When the lanthanum aluminum indium oxide La4AlInO (space group I4mm) is calculated with r²SCAN, the calculated band-gap energy is 0.00 eV.
When stannite-type Cu2CdSiTe4 is calculated with HSE06, the calculated band-gap energy is 1.26 eV.
When the (010) surface of Ti4Fe2As3 (space group Amm2) (16.6 Å film) is calculated with PBEsol, the calculated band-gap energy is 0.00 eV.
When the (010) surface of Cu2HgSiS3Se (space group Cm) (11.6 Å film) is calculated with HSE06, the calculated band-gap energy is 1.87 eV.
We ran HISS on intermetallic NiAuIn2(11-20) surface (space group P-3m1) (8.3-Å-thick slab) and found that its calculated band-gap energy is 0.00 eV.
We ran r²SCAN on Y3Sc3RhPbSi (space group P-6) and found that its calculated band-gap energy is 0.00 eV.
When C3 Si5(11-20) surface (space group P3m1) (6.3-Å-thick slab) is calculated with HSE03 (remark: doubtful: the gap is so narrow that the bands may be crossed or inverted), the calculated band-gap energy is 0.11 eV.
When Eu5Pd2 (space group C2/c) is calculated with PBEsol, the calculated band-gap energy is 0.00 eV.
When a (111) slab of cesium manganese bromide Cs2MnBr6 (about 12 Å thick, orientation given in the ordered crystal's axes, with rubidium in place of the outermost cesium) is calculated with PBEsol, the calculated band-gap energy is 0.83 eV.
We ran r²SCAN on ordered RuGe0.2Si0.8 (space group P4/mmm) and found that its calculated band-gap energy is 0.00 eV.
We ran WC on Ag2 Si1 Te3(010) surface (space group Cmc2_1) (7.6-Å-thick slab) and found that its calculated band-gap energy is 1.11 eV.
When a (10-10) film of La3Bi2Se (about 12 Å thick (on the ordered crystal's own axes), with Mo for the outermost Bi) is calculated with optPBE-vdW, the calculated band-gap energy is 0.00 eV.